DFT results

formula	space group	system	method	calculated E_gap [eV]
Nb5Ag	Cmmm	-1.5% uniaxial strain parallel to [100]	HSEsol	0.00